First-principles data

Crystal, Symmetry, Case, Theory, Result
Ga₅ZnMg₂, Pbam, -, DFT (r2SCAN), volume-normalized absorption cross section of a small nanosphere in water (400–700 nm) 4.2 μm²/μm³; volume-normalized absorption cross section of a small nanosphere in water (700–1350 nm) 1.0 μm²/μm³
W₇Ta, R-3m, -, DFT (r2SCAN), formation energy -0.1 eV per atom
H₆O₂UF₆, C2/m, -, r2SCAN+rVV10, 6d-projected electron count per U site in the occupied bands 1.1; VBM-referenced center of mass of the occupied U 6d partial DOS -6.27 eV; 5f-projected electron count per U site in the occupied bands 2.7; VBM-referenced center of mass of the occupied U 5f partial DOS -1.39 eV; 2p-projected electron count per O site in the occupied bands 5.0; VBM-referenced center of mass of the occupied O 2p partial DOS -8.25 eV
C₁₄H₁₄CuN₄O₈, P-1, -, r2SCAN+rVV10, 3d-projected electron count per Cu site in the occupied bands 9.3; VBM-referenced center of mass of the occupied Cu 3d partial DOS -2.17 eV; 2p-projected electron count per C site in the occupied bands 2.5; VBM-referenced center of mass of the occupied C 2p partial DOS -6.14 eV; 2p-projected electron count per O site in the occupied bands 4.7; VBM-referenced center of mass of the occupied O 2p partial DOS -3.73 eV
Sb2Se, Cmm2, -, r2SCAN+rVV10, Drude plasma frequency 5.54 eV; square root of the mean-square Fermi velocity 9.75 ×10⁵ m/s; product of resistivity and mean free path 17.0 ×10⁻¹⁶ Ω m²; minimum unscreened plasma frequency 3.58 eV; maximum plasma frequency 6.61 eV; ρλ product along the best axis 12.9 ×10⁻¹⁶ Ω m²
LiV3O(PO4)3, P21/m, -, r2SCAN+U, saturation magnetization 0.24 T
AuPd₃Mg, C2/c, -, DFT (r2SCAN), worst-axis ρ0λ 22.9 ×10⁻¹⁶ Ω m²
Pt₉Mg₂Sb, P4/mmm, Sb-121 Mossbauer data, DFT (r2SCAN), δ(Sb) relative to InSb -0.10 mm/s; antimony nuclear quadrupole coupling e²Qq -2.68 mm/s; main component Vzz of the EFG tensor at Sb 6.11 ×10²¹ V/m²; ηQ(Sb) 0.00
Nb3Al2N, P4132, -, DFT (r2SCAN), "optical dielectric constant (real part, 633 nm) 0.65; Im(ε) at 633 nm 25"
Sr10(AsO4)6S, P-3, -, DFT (r2SCAN), conduction-band density-of-states effective mass 0.46 m₀; 300 K effective density of conduction-band states NC 7.8e+18 per cm³; energy distance from the lowest conduction band to the next 1.26 eV; mh* 28 m₀; hole density-of-states effective mass 19 m₀; valence-band effective DOS at 300 K 2.1e+21 per cm³
CuRbTe, P-6m2, -, r2SCAN+rVV10, nearest-neighbour Cu–Te distance 2.56 Å; nearest-neighbour Rb–Cu distance 3.69 Å
Ga₃Mo₄Ti₂C₃, C2/c, -, DFT (r2SCAN), formation energy -0.4 eV per atom